Calculated properties

Compound; Space group; Case; Functional; Remark; Result
MnPtSeTe; #51; m/n superlattice, m = 1, n = 1; PBEsol; not the ground state; average nearest-neighbor distance around Se (CN = 6) 2.729 angstrom
SnGeSeS; Cm; 4 + 4 superlattice; PBEsol; -; "average nearest-neighbor distance around Se (CN = 6) 2.890 angstrom; average nearest-neighbor distance around S (CN = 6) 2.868 angstrom"